Relaxed structures from a DFT study of Hf on Ga's site next to Li on Ga's site in Ga2O3 (C2/m)

They can include metastable forms and reference structures, such as a clean host or a free molecule. Learned potentials proposed many of the starting structures, and made any amorphous part.

A periodic cell (Ga66HfLiO102, charge +1, net moment 2 μB), relaxed in HSE06:
170
Lattice="-3.3664 -4.563 -11.2802 -1.3865 -12.168 5.6401 -10.8923 6.084 -5.6401" pbc="T T T"
Ga -13.57 -1.523 -15.254
Ga -13.58 1.522 -15.242
O -13.091 -4.562 -13.483
O -13.112 -1.523 -13.485
O -13.102 1.529 -13.479
Ga -10.202 -3.053 -12.941
Ga -10.213 -0.019 -12.924
O -9.213 -4.572 -12.656
O -9.22 -1.531 -12.642
Ga -13.43 -6.085 -12.328
Ga -13.431 -3.044 -12.32
Ga -13.447 0 -12.333
O -11.546 -6.088 -11.643
O -5.407 -4.57 -11.645
O -11.548 -3.036 -11.646
O -11.573 -0.007 -11.645
O -13.595 -7.615 -10.915
O -7.457 -6.089 -10.935
O -13.602 -4.559 -10.92
O -7.464 -3.05 -10.919
O -13.609 -1.522 -10.915
Ga -11.812 1.529 -10.254
Ga -11.721 -10.649 -10.23
Ga -11.717 -7.603 -10.23
Ga -5.572 -6.085 -10.239
Ga -11.721 -4.549 -10.243
Ga -5.574 -3.048 -10.236
Ga -11.71 -1.514 -10.237
O -9.81 1.501 -10.001
O -9.797 -7.601 -9.885
O -3.66 -6.087 -9.914
O -9.81 -4.545 -9.928
O -9.789 -1.505 -9.907
Ga -8.827 -9.152 -9.713
Ga -8.818 -6.056 -9.682
Ga -8.812 -3.034 -9.63
Ga -8.754 -0.018 -9.608
O -12.033 -12.165 -9.063
O -12.044 -9.142 -9.071
O -5.907 -7.61 -9.075
O -12.068 -6.07 -9.095
O -5.913 -4.568 -9.08
O -12.044 -3.029 -9.076
O -5.919 -1.525 -9.077
O -12.035 0.015 -9.082
O -12.079 3.026 -9.078
O -8.361 -9.205 -7.938
O -8.351 -6.016 -7.897
O -8.356 -3.018 -7.852
O -8.391 -12.177 -7.835
O -8.363 0.022 -7.835
Ga -5.428 -10.663 -7.308
Ga -11.687 -9.161 -7.285
Ga -5.387 -7.603 -7.313
Ga -11.679 -6.038 -7.315
Ga -5.469 -4.561 -7.303
Ga -11.593 -3.027 -7.298
Ga -5.465 -1.519 -7.303
Ga -11.587 0.011 -7.306
Ga -11.605 3.051 -7.317
O -10.722 -7.602 -7.068
O -10.567 1.543 -7.098
O -4.443 -12.183 -7.017
O -4.443 -9.139 -7.024
O -4.453 -6.064 -7.022
O -10.613 -4.563 -7.019
O -4.482 -3.04 -7.011
O -10.601 -1.507 -7.011
O -10.597 4.557 -7.02
O -10.653 -10.648 -6.845
Ga -8.687 -13.712 -6.686
Hf -8.728 -7.641 -6.689
Ga -8.702 -4.505 -6.679
Ga -2.581 -3.029 -6.684
Ga -8.693 -1.514 -6.685
Ga -8.664 -10.693 -6.643
Ga -8.7 1.483 -6.6
O -6.794 -13.701 -6.006
O -6.76 -10.695 -6.011
O -12.992 -9.156 -5.992
O -6.723 -7.566 -6.01
O -12.972 -6.048 -6.004
O -6.815 -4.56 -6.006
O -6.809 -1.506 -6.005
O -6.806 1.545 -6.022
O -8.834 -12.189 -5.269
O -8.756 -9.194 -5.338
O -2.758 -4.573 -5.282
O -8.857 -3.032 -5.279
O -2.705 -1.52 -5.277
O -8.854 0.004 -5.264
O -8.856 3.044 -5.264
O -8.865 -6.057 -5.238
Ga -6.929 -12.186 -4.596
Ga -6.965 -9.167 -4.559
Ga -13.058 -7.599 -4.57
Ga -6.953 -6.072 -4.562
Ga -6.963 -3.035 -4.592
Ga -6.949 -0.008 -4.578
Ga -6.951 3.043 -4.586
O -5.048 -15.209 -4.265
O -5.029 -12.177 -4.265
O -5.052 -9.137 -4.273
O -11.218 -7.599 -4.319
O -5.054 -6.089 -4.259
O -11.197 -4.562 -4.258
O -5.055 -3.031 -4.272
O -11.181 -1.528 -4.271
O -5.044 0 -4.273
O -11.174 1.516 -4.307
Li -10.161 -9.063 -4.115
Ga -4.046 -13.697 -3.976
Ga -4.05 -10.651 -3.98
Ga -4.065 -7.614 -3.986
Ga -4.088 -4.56 -3.978
Ga -10.203 -3.055 -3.975
Ga -4.046 -1.519 -3.989
Ga -10.206 -0.008 -3.965
Ga -10.269 -6.132 -3.949
O -7.29 -10.675 -3.415
O -7.304 -7.619 -3.434
O -7.29 -4.552 -3.429
O -7.305 -1.522 -3.434
O -7.291 1.519 -3.44
O -3.586 -13.69 -2.203
O -3.6 -10.648 -2.205
O -9.818 -9.124 -2.202
O -3.6 -7.607 -2.211
O -9.742 -6.077 -2.184
O -3.597 -4.565 -2.217
O -9.718 -3.04 -2.207
O -3.595 -1.526 -2.214
O -3.601 1.515 -2.207
Ga -6.827 -7.601 -1.659
Ga -6.844 -4.559 -1.655
Ga -6.839 -1.526 -1.662
Ga -6.813 -10.654 -1.647
O -5.848 -12.18 -1.359
O -5.845 -9.122 -1.369
O -5.851 -6.079 -1.367
O -11.985 -4.566 -1.364
O -5.851 -3.044 -1.356
Ga -3.926 -6.088 -1.062
Ga -10.072 -4.546 -1.053
Ga -3.927 -3.045 -1.067
Ga -3.928 -0.007 -1.059
Ga -3.941 -12.169 -1.036
Ga -3.929 -9.126 -1.046
Ga -10.101 -7.542 -0.981
O -2.044 -9.113 -0.364
O -8.201 -7.631 -0.384
O -2.033 -6.073 -0.376
O -8.181 -4.569 -0.351
O -2.038 -3.046 -0.369
O -4.088 -4.566 0.335
O -4.106 -10.63 0.363
O -4.094 -7.591 0.364
O -10.242 -6.087 0.389
Ga -2.203 -7.608 1.044
Ga -2.202 -4.566 1.04
Ga -2.217 -10.644 1.058
O -6.431 -9.129 1.368
O -6.451 -6.109 1.36
Ga -5.441 -10.648 1.659
Ga -5.437 -7.615 1.659
O -2.583 -12.156 2.217
O -2.556 -9.118 2.21
O -2.526 -6.084 2.198
Ga -2.088 -12.164 3.976
Ga -2.081 -9.131 3.98

A periodic cell (Ga66HfLiO102, net moment 1 μB), relaxed in HSE06:
170
Lattice="-3.3664 -4.563 -11.2802 -1.3865 -12.168 5.6401 -10.8923 6.084 -5.6401" pbc="T T T"
Ga -13.549 1.516 -15.256
O -13.088 -4.568 -13.488
O -13.105 -1.523 -13.487
O -13.076 1.527 -13.486
Ga -10.202 -3.042 -12.941
Ga -10.2 0.019 -12.944
O -9.207 -1.515 -12.674
O -9.219 -4.568 -12.646
Ga -13.448 -6.083 -12.332
Ga -13.432 -3.047 -12.331
Ga -13.416 0.004 -12.327
O -11.553 -6.089 -11.651
O -5.407 -4.568 -11.636
O -11.549 -3.042 -11.648
O -11.549 -0.011 -11.64
O -13.611 -7.607 -10.929
O -7.459 -6.09 -10.924
O -13.606 -4.564 -10.922
O -7.468 -3.087 -10.883
O -13.601 -1.523 -10.921
Ga -11.725 -7.605 -10.251
Ga -11.737 -10.66 -10.242
Ga -5.56 -6.084 -10.236
Ga -11.728 -4.555 -10.245
Ga -5.554 -3.048 -10.216
Ga -11.717 -1.517 -10.232
Ga -11.701 1.521 -10.234
O -9.81 -7.603 -9.91
O -3.647 -6.084 -9.91
O -9.82 -4.552 -9.921
O -9.812 -1.524 -9.91
O -9.789 1.516 -9.912
Ga -8.814 -9.143 -9.692
Ga -8.827 -6.065 -9.672
Ga -8.83 -3.039 -9.605
Ga -8.793 -0.009 -9.639
O -12.068 -12.185 -9.088
O -12.088 -9.128 -9.115
O -5.885 -7.596 -9.072
O -12.075 -6.078 -9.097
O -5.895 -4.571 -9.069
O -12.061 -3.041 -9.074
O -5.874 -1.533 -9.075
O -12.055 0.004 -9.073
O -12.04 3.043 -9.072
O -8.251 -9.102 -7.983
O -8.353 -12.261 -7.936
O -8.37 -6.01 -7.888
O -8.364 -3.025 -7.837
O -8.368 0.003 -7.847
Ga -5.434 -13.691 -7.293
Ga -5.484 -10.641 -7.259
Ga -11.659 -9.198 -7.334
Ga -5.376 -7.597 -7.309
Ga -11.67 -6.064 -7.32
Ga -5.445 -4.558 -7.295
Ga -11.601 -3.04 -7.299
Ga -5.447 -1.52 -7.302
Ga -11.589 0 -7.301
Ga -11.591 3.042 -7.296
O -10.619 -10.65 -7.072
O -10.715 -7.619 -7.055
O -4.461 -12.165 -7.022
O -4.443 -9.136 -7.019
O -4.43 -6.062 -7.013
O -10.627 -4.574 -7.014
O -4.457 -3.04 -7.003
O -10.611 -1.524 -7.006
O -10.608 1.521 -7.005
O -10.605 4.565 -7.015
Hf -8.697 -7.697 -6.733
Ga -8.705 -4.518 -6.668
Ga -2.549 -3.042 -6.679
Ga -8.693 -1.502 -6.685
Ga -8.695 1.518 -6.688
Ga -8.719 -13.748 -6.563
Li -8.703 -10.663 -6.579
O -6.792 -13.707 -6.023
O -12.952 -9.126 -5.992
O -6.713 -7.565 -6.004
O -12.961 -6.071 -5.99
O -6.796 -4.556 -6.007
O -6.796 -1.519 -6.006
O -6.808 1.514 -5.993
O -6.732 -10.644 -5.917
O -8.851 -6.019 -5.253
O -2.7 -4.559 -5.28
O -8.854 -3.033 -5.275
O -2.714 -1.516 -5.267
O -8.856 -0.004 -5.274
O -8.86 3.035 -5.277
O -8.836 -12.304 -5.244
O -8.83 -9.037 -5.168
Ga -6.975 -12.151 -4.62
Ga -6.942 -9.186 -4.565
Ga -13.103 -7.602 -4.587
Ga -6.928 -6.069 -4.577
Ga -6.951 -3.036 -4.599
Ga -6.962 -0.001 -4.592
Ga -6.988 3.029 -4.592
O -5.027 -15.219 -4.272
O -11.187 -7.593 -4.282
O -5.022 -6.073 -4.266
O -11.205 -4.548 -4.262
O -5.039 -3.039 -4.27
O -11.185 -1.521 -4.268
O -5.049 0.003 -4.253
O -11.188 1.517 -4.267
O -5.041 -12.181 -4.25
O -5.028 -9.129 -4.238
Ga -4.051 -13.693 -3.973
Ga -4.057 -10.661 -3.981
Ga -10.21 -9.126 -3.955
Ga -4.049 -7.605 -3.986
Ga -10.212 -6.066 -3.971
Ga -4.039 -4.553 -3.991
Ga -10.198 -3.038 -3.98
Ga -4.059 -1.516 -3.979
Ga -10.198 -0.001 -3.975
Ga -10.198 3.037 -3.98
O -7.316 -10.668 -3.392
O -7.251 -7.6 -3.446
O -7.278 -4.552 -3.435
O -7.295 -1.524 -3.439
O -7.309 1.512 -3.429
O -3.59 -13.689 -2.195
O -3.592 -10.657 -2.199
O -9.75 -9.124 -2.187
O -3.582 -7.605 -2.212
O -9.734 -6.084 -2.208
O -3.576 -4.556 -2.22
O -9.734 -3.042 -2.21
O -3.589 -1.524 -2.208
O -3.616 1.515 -2.173
Ga -6.836 -7.601 -1.67
Ga -6.83 -4.56 -1.661
Ga -6.843 -1.524 -1.664
Ga -6.837 -10.648 -1.633
O -5.847 -9.121 -1.356
O -5.838 -6.082 -1.372
O -11.981 -4.569 -1.381
O -5.843 -3.039 -1.366
O -5.851 -12.169 -1.342
Ga -3.928 -9.13 -1.063
Ga -3.914 -6.078 -1.077
Ga -10.07 -4.561 -1.052
Ga -3.922 -3.045 -1.058
Ga -3.95 -12.171 -1.033
Ga -10.079 -7.604 -1.046
Ga -3.934 -0.017 -1.043
O -2.05 -9.124 -0.355
O -8.183 -7.609 -0.375
O -2.04 -6.086 -0.36
O -8.182 -4.564 -0.377
O -2.041 -3.039 -0.361
O -4.089 -7.6 0.337
O -10.242 -6.094 0.35
O -4.085 -4.567 0.328
O -4.111 -10.634 0.381
Ga -2.229 -10.636 1.057
Ga -2.199 -7.595 1.051
Ga -2.21 -4.568 1.062
O -6.452 -6.095 1.337
O -6.458 -9.149 1.357
Ga -5.491 -7.622 1.517
Ga -5.445 -10.649 1.691
O -2.553 -12.161 2.212
O -2.583 -9.103 2.22
O -2.546 -6.093 2.221
Ga -2.088 -12.168 3.985

A periodic cell (Ga66HfLiO102, charge -1), relaxed in HSE06:
170
Lattice="-3.3664 -4.563 -11.2802 -1.3865 -12.168 5.6401 -10.8923 6.084 -5.6401" pbc="T T T"
Ga -13.539 1.519 -15.254
O -13.096 -4.572 -13.489
O -13.109 -1.527 -13.481
O -13.074 1.53 -13.48
Ga -10.203 -3.038 -12.937
Ga -10.173 0.023 -12.941
O -9.222 -1.524 -12.654
O -9.226 -4.569 -12.648
Ga -13.467 -6.086 -12.334
Ga -13.445 -3.053 -12.329
Ga -13.411 0.003 -12.324
O -11.56 -6.09 -11.655
O -5.399 -4.582 -11.639
O -11.559 -3.049 -11.648
O -11.547 -0.011 -11.638
O -13.617 -7.604 -10.93
O -7.459 -6.094 -10.922
O -13.613 -4.568 -10.922
O -7.46 -3.089 -10.905
O -13.604 -1.523 -10.918
Ga -11.727 -7.605 -10.258
Ga -11.728 -4.555 -10.251
Ga -11.71 -10.666 -10.237
Ga -5.553 -6.076 -10.24
Ga -5.566 -3.034 -10.234
Ga -11.714 -1.519 -10.237
Ga -11.698 1.514 -10.234
O -9.812 -7.606 -9.914
O -3.636 -6.082 -9.908
O -9.818 -4.553 -9.923
O -9.817 -1.529 -9.896
O -9.793 1.507 -9.898
Ga -8.822 -9.157 -9.702
Ga -8.827 -6.069 -9.672
Ga -8.81 -3.038 -9.632
Ga -8.784 -0.018 -9.642
O -12.069 -12.182 -9.082
O -12.091 -9.125 -9.121
O -5.871 -7.589 -9.076
O -12.075 -6.078 -9.101
O -5.891 -4.567 -9.074
O -12.068 -3.043 -9.08
O -5.876 -1.535 -9.061
O -12.06 0.001 -9.073
O -12.039 3.038 -9.069
O -8.238 -9.102 -7.998
O -8.226 -12.289 -7.896
O -8.373 -6.019 -7.887
O -8.365 -3.029 -7.849
O -8.369 0.001 -7.843
Ga -5.464 -13.69 -7.301
Ga -5.518 -10.651 -7.266
Ga -11.677 -9.187 -7.335
Ga -5.371 -7.6 -7.31
Ga -11.664 -6.061 -7.325
Ga -5.441 -4.559 -7.302
Ga -11.602 -3.039 -7.308
Ga -5.445 -1.521 -7.297
Ga -11.591 0 -7.302
Ga -11.584 3.041 -7.294
O -10.644 -10.622 -7.051
O -10.714 -7.616 -7.058
O -4.478 -12.166 -7.026
O -4.452 -9.146 -7.021
O -4.426 -6.062 -7.014
O -10.623 -4.572 -7.025
O -4.456 -3.042 -6.993
O -10.61 -1.524 -7.012
O -10.604 1.518 -7.005
O -10.597 4.562 -7.014
Li -8.677 -10.787 -6.751
Ga -8.674 -13.643 -6.694
Hf -8.695 -7.718 -6.732
Ga -8.701 -4.522 -6.677
Ga -2.553 -3.039 -6.673
Ga -8.693 -1.508 -6.692
Ga -8.69 1.515 -6.683
O -6.767 -13.736 -5.985
O -12.962 -9.116 -5.986
O -6.711 -7.559 -6.009
O -12.954 -6.075 -5.995
O -6.792 -4.554 -6.013
O -6.797 -1.523 -6.004
O -6.804 1.511 -5.991
O -6.727 -10.631 -5.896
O -8.842 -6.024 -5.259
O -2.7 -4.558 -5.275
O -8.855 -3.035 -5.28
O -2.716 -1.513 -5.261
O -8.855 -0.005 -5.272
O -8.846 3.036 -5.273
O -8.827 -12.31 -5.225
O -8.824 -9.012 -5.147
Ga -6.989 -12.154 -4.62
Ga -6.945 -9.191 -4.555
Ga -13.102 -7.609 -4.585
Ga -6.925 -6.075 -4.579
Ga -6.952 -3.036 -4.605
Ga -6.964 0.002 -4.589
Ga -6.96 3.036 -4.584
O -5.027 -15.224 -4.259
O -11.184 -7.603 -4.282
O -5.018 -6.069 -4.27
O -11.182 -4.567 -4.283
O -5.039 -3.035 -4.266
O -11.183 -1.521 -4.283
O -5.053 0.007 -4.257
O -11.174 1.525 -4.274
O -5.046 -12.178 -4.24
O -5.026 -9.123 -4.234
Ga -4.061 -13.692 -3.973
Ga -4.062 -10.658 -3.975
Ga -10.209 -9.138 -3.954
Ga -4.047 -7.601 -3.975
Ga -10.197 -6.081 -3.974
Ga -4.037 -4.55 -3.982
Ga -10.206 -3.042 -3.985
Ga -4.061 -1.508 -3.972
Ga -10.203 -0.002 -3.977
Ga -10.182 3.041 -3.978
O -7.318 -10.668 -3.381
O -7.236 -7.597 -3.434
O -7.279 -4.552 -3.441
O -7.298 -1.526 -3.44
O -7.311 1.513 -3.428
O -3.592 -13.688 -2.194
O -3.593 -10.651 -2.195
O -9.751 -9.128 -2.184
O -3.586 -7.6 -2.202
O -9.731 -6.087 -2.208
O -3.58 -4.555 -2.212
O -9.741 -3.044 -2.214
O -3.596 -1.518 -2.201
O -3.601 1.501 -2.191
Ga -6.82 -7.6 -1.652
Ga -6.832 -4.557 -1.666
Ga -6.847 -1.521 -1.665
Ga -6.833 -10.65 -1.628
O -5.842 -9.127 -1.362
O -5.836 -6.071 -1.378
O -11.984 -4.566 -1.381
O -5.847 -3.036 -1.369
O -5.849 -12.172 -1.335
Ga -10.077 -4.564 -1.052
Ga -3.922 -3.04 -1.055
Ga -3.947 -12.164 -1.032
Ga -3.932 -9.121 -1.038
Ga -10.07 -7.606 -1.041
Ga -3.919 -6.083 -1.049
Ga -3.937 0.009 -1.036
O -2.045 -9.129 -0.369
O -8.182 -7.607 -0.376
O -2.036 -6.079 -0.363
O -8.183 -4.56 -0.382
O -2.034 -3.037 -0.362
O -4.082 -4.558 0.328
O -4.103 -10.643 0.379
O -4.093 -7.6 0.358
O -10.232 -6.092 0.351
Ga -2.209 -10.648 1.048
Ga -2.215 -7.601 1.06
Ga -2.199 -4.561 1.057
O -6.444 -9.135 1.349
O -6.436 -6.115 1.332
Ga -5.447 -10.638 1.682
Ga -5.425 -7.626 1.697
O -2.537 -12.172 2.209
O -2.506 -9.138 2.194
O -2.514 -6.076 2.207
Ga -2.082 -12.169 3.985

A periodic cell (Ga66HfLiO102, charge +1, net moment 2 μB), relaxed in DD-r2SCAN (26.5% exact exchange):
170
Lattice="-3.3153 -4.5262 -11.2031 -1.3831 -12.0698 5.6015 -10.7797 6.0349 -5.6015" pbc="T T T"
Ga -13.41 -1.51 -15.149
Ga -13.42 1.511 -15.138
O -12.935 -4.525 -13.39
O -12.955 -1.509 -13.393
O -12.946 1.517 -13.387
Ga -10.088 -3.027 -12.854
Ga -10.096 -0.015 -12.84
O -9.103 -4.534 -12.571
O -9.109 -1.518 -12.559
Ga -13.281 -6.035 -12.242
Ga -13.281 -3.018 -12.235
Ga -13.296 0.001 -12.248
O -11.414 -6.038 -11.559
O -5.334 -4.533 -11.561
O -11.415 -3.008 -11.562
O -11.434 0.001 -11.558
O -7.369 -6.04 -10.863
O -13.452 -7.552 -10.845
O -13.457 -4.52 -10.849
O -7.378 -3.025 -10.848
O -13.463 -1.508 -10.845
Ga -11.595 -10.563 -10.162
Ga -11.591 -7.541 -10.16
Ga -5.503 -6.036 -10.168
Ga -11.594 -4.511 -10.174
Ga -5.505 -3.022 -10.166
Ga -11.581 -1.499 -10.167
Ga -11.693 1.518 -10.18
O -9.703 -4.507 -9.858
O -9.703 1.492 -9.885
O -9.69 -7.54 -9.812
O -3.609 -6.037 -9.843
O -9.679 -1.489 -9.834
Ga -8.724 -9.08 -9.648
Ga -8.714 -6.007 -9.616
Ga -8.708 -3.009 -9.562
Ga -8.636 -0.024 -9.531
O -11.917 -12.068 -9.005
O -11.929 -9.067 -9.014
O -5.843 -7.548 -9.011
O -11.95 -6.019 -9.035
O -5.848 -4.53 -9.017
O -11.921 -3.003 -9.013
O -5.859 -1.51 -9.015
O -11.918 0.015 -9.018
O -11.963 3.003 -9.014
O -8.253 -9.137 -7.888
O -8.284 -12.083 -7.784
O -8.248 -5.96 -7.845
O -8.256 -2.993 -7.798
O -8.256 0.02 -7.773
Ga -5.389 -13.583 -7.25
Ga -5.371 -10.576 -7.257
Ga -5.328 -7.542 -7.261
Ga -11.567 -5.987 -7.267
Ga -5.41 -4.524 -7.252
Ga -5.408 -1.507 -7.254
Ga -11.47 0.012 -7.256
Ga -11.488 3.027 -7.267
Ga -11.57 -9.092 -7.24
Ga -11.476 -3.001 -7.249
O -10.45 1.531 -7.06
O -4.388 -12.084 -6.971
O -4.387 -9.066 -6.978
O -10.619 -7.54 -7.027
O -4.396 -6.015 -6.976
O -10.5 -4.526 -6.974
O -4.426 -3.014 -6.968
O -10.487 -1.493 -6.965
O -10.482 4.52 -6.977
O -10.532 -10.561 -6.83
Ga -8.592 -13.602 -6.641
Ga -8.578 -10.609 -6.604
Hf -8.638 -7.581 -6.648
Ga -8.607 -4.468 -6.632
Ga -2.544 -3.004 -6.637
Ga -8.599 -1.504 -6.633
Ga -8.606 1.469 -6.551
O -6.718 -13.59 -5.961
O -6.686 -10.609 -5.966
O -6.645 -7.508 -5.961
O -12.838 -6 -5.957
O -6.737 -4.522 -5.96
O -6.731 -1.495 -5.957
O -6.728 1.533 -5.975
O -12.854 -9.088 -5.944
O -8.672 -9.125 -5.303
O -2.73 -4.536 -5.251
O -8.746 -12.089 -5.238
O -8.773 -6.001 -5.206
O -8.768 -3.007 -5.245
O -2.673 -1.509 -5.244
O -8.764 0.003 -5.229
O -8.767 3.018 -5.236
Ga -6.857 -12.086 -4.567
Ga -6.891 -3.01 -4.56
Ga -6.88 3.018 -4.556
Ga -6.895 -9.094 -4.529
Ga -12.931 -7.539 -4.541
Ga -6.882 -6.023 -4.53
Ga -6.877 -0.008 -4.546
O -11.107 -7.536 -4.287
O -11.062 1.505 -4.274
O -4.995 -15.084 -4.231
O -4.976 -12.079 -4.232
O -4.999 -9.064 -4.24
O -5.002 -6.041 -4.226
O -11.086 -4.525 -4.226
O -5.002 -3.005 -4.239
O -11.07 -1.515 -4.238
O -4.99 0 -4.24
Li -10.048 -8.981 -4.079
Ga -4 -10.564 -3.952
Ga -4.014 -7.552 -3.959
Ga -3.995 -1.506 -3.96
Ga -3.995 -13.585 -3.948
Ga -10.157 -6.082 -3.921
Ga -4.041 -4.523 -3.949
Ga -10.095 -3.031 -3.946
Ga -10.099 -0.008 -3.935
O -7.224 -10.589 -3.389
O -7.238 -7.558 -3.409
O -7.222 -4.515 -3.405
O -7.237 -1.509 -3.409
O -7.225 1.507 -3.416
O -3.538 -13.58 -2.187
O -3.553 -10.562 -2.19
O -9.708 -9.052 -2.189
O -3.553 -7.546 -2.197
O -9.636 -6.027 -2.17
O -3.551 -4.528 -2.202
O -9.615 -3.014 -2.191
O -3.549 -1.514 -2.197
O -3.555 1.502 -2.192
Ga -6.777 -1.513 -1.65
Ga -6.749 -10.569 -1.635
Ga -6.763 -7.538 -1.647
Ga -6.781 -4.522 -1.644
O -5.789 -12.083 -1.353
O -5.785 -9.048 -1.362
O -5.79 -6.028 -1.362
O -11.868 -4.529 -1.358
O -5.791 -3.019 -1.348
Ga -3.884 -6.039 -1.055
Ga -3.886 -3.02 -1.058
Ga -3.888 -0.007 -1.051
Ga -3.902 -12.07 -1.027
Ga -3.888 -9.052 -1.038
Ga -10.002 -7.479 -0.975
Ga -9.974 -4.508 -1.044
O -2.021 -9.04 -0.358
O -8.122 -7.569 -0.38
O -2.011 -6.024 -0.369
O -2.015 -3.022 -0.362
O -8.1 -4.531 -0.346
O -4.051 -4.528 0.329
O -4.072 -10.544 0.356
O -4.058 -7.53 0.357
O -10.149 -6.036 0.381
Ga -2.185 -7.547 1.036
Ga -2.185 -4.529 1.034
Ga -2.199 -10.559 1.05
O -6.395 -6.062 1.349
O -6.375 -9.056 1.361
Ga -5.387 -10.562 1.649
Ga -5.382 -7.554 1.647
O -2.57 -12.059 2.202
O -2.543 -9.045 2.195
O -2.512 -6.035 2.183
Ga -2.08 -12.066 3.948

A periodic cell (Ga66HfLiO102, net moment 1 μB), relaxed in DD-r2SCAN (26.5% exact exchange):
170
Lattice="-3.3153 -4.5262 -11.2031 -1.3831 -12.0698 5.6015 -10.7797 6.0349 -5.6015" pbc="T T T"
Ga -13.39 1.504 -15.151
O -12.933 -4.531 -13.396
O -12.952 -1.511 -13.396
O -12.921 1.516 -13.394
Ga -10.088 -3.017 -12.853
Ga -10.084 0.019 -12.855
O -9.108 -4.531 -12.562
O -9.095 -1.504 -12.593
Ga -13.299 -6.034 -12.247
Ga -13.283 -3.023 -12.247
Ga -13.266 0.004 -12.243
O -11.421 -6.04 -11.567
O -5.334 -4.531 -11.554
O -11.418 -3.017 -11.565
O -11.417 -0.011 -11.557
O -13.467 -7.545 -10.858
O -7.372 -6.042 -10.853
O -13.462 -4.526 -10.852
O -13.457 -1.511 -10.851
O -7.381 -3.063 -10.813
Ga -11.612 -10.573 -10.171
Ga -11.599 -7.543 -10.181
Ga -5.492 -6.034 -10.166
Ga -11.602 -4.517 -10.177
Ga -11.591 -1.504 -10.164
Ga -11.576 1.509 -10.164
Ga -5.485 -3.023 -10.148
O -9.713 -4.514 -9.852
O -9.701 -7.542 -9.833
O -3.598 -6.035 -9.84
O -9.704 -1.511 -9.84
O -9.685 1.503 -9.84
Ga -8.71 -9.072 -9.625
Ga -8.724 -6.015 -9.608
Ga -8.689 -0.007 -9.573
Ga -8.725 -3.014 -9.539
O -11.969 -9.054 -9.052
O -11.947 -12.086 -9.024
O -5.821 -7.534 -9.009
O -11.955 -6.027 -9.036
O -5.831 -4.533 -9.007
O -11.939 -3.015 -9.012
O -5.812 -1.521 -9.013
O -11.935 0.004 -9.011
O -11.92 3.019 -9.009
O -8.244 -12.165 -7.887
O -8.143 -9.041 -7.929
O -8.265 -5.955 -7.838
O -8.264 -2.999 -7.784
O -8.268 0.004 -7.794
Ga -11.546 -9.124 -7.284
Ga -5.315 -7.536 -7.259
Ga -11.558 -6.012 -7.272
Ga -11.484 -3.014 -7.25
Ga -5.389 -1.506 -7.253
Ga -11.472 0.001 -7.253
Ga -5.373 -13.581 -7.244
Ga -5.427 -10.555 -7.214
Ga -5.387 -4.521 -7.246
Ga -11.474 3.017 -7.246
O -4.405 -12.065 -6.977
O -10.504 -10.562 -7.029
O -4.387 -9.064 -6.975
O -10.61 -7.555 -7.01
O -4.374 -6.012 -6.967
O -10.513 -4.537 -6.969
O -4.402 -3.015 -6.958
O -10.496 -1.511 -6.961
O -10.493 1.509 -6.961
O -10.49 4.528 -6.971
Hf -8.604 -7.636 -6.692
Ga -8.61 -4.48 -6.623
Ga -2.514 -3.017 -6.632
Ga -8.598 -1.489 -6.639
Ga -8.599 1.506 -6.643
Ga -8.623 -13.638 -6.518
Li -8.608 -10.575 -6.527
O -6.715 -13.598 -5.979
O -6.634 -7.505 -5.956
O -6.719 -4.519 -5.962
O -6.72 -1.506 -5.961
O -6.655 -10.559 -5.873
O -12.819 -9.051 -5.946
O -12.827 -6.02 -5.943
O -6.731 1.502 -5.949
O -8.746 -12.204 -5.214
O -8.761 -5.969 -5.221
O -2.669 -4.522 -5.248
O -8.764 -3.008 -5.242
O -2.683 -1.504 -5.235
O -8.766 -0.004 -5.242
O -8.77 3.011 -5.245
O -8.74 -8.971 -5.135
Ga -6.903 -12.053 -4.589
Ga -12.974 -7.541 -4.556
Ga -6.88 -3.011 -4.568
Ga -6.891 -0.001 -4.561
Ga -6.917 3.005 -4.561
Ga -6.871 -9.111 -4.534
Ga -6.857 -6.02 -4.545
O -4.974 -15.096 -4.24
O -4.989 -12.084 -4.218
O -4.976 -9.055 -4.205
O -11.076 -7.532 -4.25
O -4.969 -6.023 -4.233
O -11.094 -4.511 -4.23
O -4.988 -3.014 -4.238
O -11.074 -1.51 -4.237
O -4.998 0.003 -4.221
O -11.077 1.505 -4.236
Ga -4.008 -10.575 -3.954
Ga -3.999 -7.543 -3.959
Ga -3.989 -4.515 -3.963
Ga -10.089 -3.014 -3.952
Ga -4.011 -1.504 -3.951
Ga -10.09 3.012 -3.953
Ga -4 -13.582 -3.944
Ga -10.105 -9.054 -3.927
Ga -10.104 -6.017 -3.943
Ga -10.091 -0.001 -3.947
O -7.248 -10.582 -3.368
O -7.186 -7.538 -3.422
O -7.212 -4.515 -3.41
O -7.229 -1.512 -3.415
O -7.243 1.499 -3.406
O -3.544 -13.578 -2.18
O -3.546 -10.571 -2.185
O -9.646 -9.05 -2.173
O -3.536 -7.544 -2.198
O -9.629 -6.035 -2.193
O -3.532 -4.518 -2.205
O -9.63 -3.018 -2.195
O -3.545 -1.512 -2.193
O -3.57 1.504 -2.16
Ga -6.775 -7.539 -1.659
Ga -6.781 -1.511 -1.654
Ga -6.774 -10.561 -1.622
Ga -6.767 -4.524 -1.649
O -5.779 -6.033 -1.364
O -11.863 -4.533 -1.375
O -5.784 -3.014 -1.357
O -5.792 -12.07 -1.335
O -5.788 -9.046 -1.349
Ga -3.888 -9.056 -1.056
Ga -3.873 -6.029 -1.07
Ga -3.882 -3.02 -1.05
Ga -3.91 -12.072 -1.025
Ga -9.981 -7.542 -1.038
Ga -9.971 -4.525 -1.044
Ga -3.893 -0.017 -1.035
O -8.103 -7.547 -0.367
O -2.017 -6.036 -0.355
O -8.101 -4.526 -0.37
O -2.019 -3.015 -0.354
O -2.027 -9.05 -0.35
O -4.053 -7.538 0.33
O -10.149 -6.044 0.343
O -4.05 -4.53 0.323
O -4.076 -10.547 0.374
Ga -2.181 -7.535 1.041
Ga -2.211 -10.549 1.051
Ga -2.193 -4.531 1.054
O -6.398 -6.046 1.33
O -6.403 -9.075 1.352
Ga -5.44 -7.56 1.501
Ga -5.392 -10.563 1.679
O -2.541 -12.063 2.197
O -2.572 -9.029 2.206
O -2.532 -6.046 2.203
Ga -2.081 -12.07 3.957
